- OH-terminated α-cristobalite SiO₂(101) with 4.9 single Si-OH groups per nm², band of the Hf-O stretch of O bonded to Ga and Hf (mixed with the Ga-O stretch of O bonded to Ga and Hf; one mode per cell) at the reacting site after the step Ga-O-H* + HfCl4 → Ga-O-HfCl3* + HCl (earlier: GaMe3 binds at O-H and loses Me as CH4, then H2O replaces the grafted group's Me with OH, releasing CH4 (twice)), A_cell = 1.6 nm²: rev-vdW-DF2 (remark: the product may have lower forms) mean length of the stretching bonds 1.897 Å
- pristine m-HfO₂(1̄11) surface, band of the C-H stretch of CH3 bonded to Si (one mode per cell) at the reacting site after the step SiMe2(NMe2)2 → SiMe2(NMe2)* + NMe2*, A_cell = 1.3 nm²: rev-vdW-DF2 (remark: the product may have lower forms) mean length of the stretching bonds 1.104 Å
- β-Si₃N₄(0001) with NH₂ and NH coverages of 6.0 and 6.0 nm⁻², band of the Si-N stretch of NH2 bonded to Si (3 modes per cell) at the reacting site before the step N-H* + Mo(NtBu)2(NMe2)2 → N-Mo(NtBu)2(NMe2)* + HNMe2, A_cell = 1.5 nm²: r²SCAN+rVV10 mean length of the stretching bonds 1.728 Å, Cartesian force constant between the bond's two atoms (along the bond) 20.2 eV/Å²
- H-saturated Si(100)-2×1 (two H per dimer, one on each Si), band of the Si-H stretch of SiH bonded to three Si (the lower in wavenumber of 2 such; 3 modes per cell) at the reacting site after the step Si-H* + Hf(MeCp)2Me(OMe) → Si-Hf(MeCp)2(OMe)* + CH4, A_cell = 1.2 nm²: r²SCAN+rVV10 (remark: the product may have lower forms) mean length of the stretching bonds 1.496 Å, Cartesian force constant between the bond's two atoms (along the bond) 15.7 eV/Å²
- InGaZnO₄ (amorphous, surface OH: 6.9 nm⁻²), band of the symmetric C-H stretch of CH3 bonded to C (3 modes per cell) at the reacting site after the step O-H* + Si(OEt)4 → O-Si(OEt)3* + EtOH, A_cell = 1.2 nm²: rev-vdW-DF2 (remark: one small patch, and a learned potential made the glass; the product may have lower forms) mean length of the stretching bonds 1.103 Å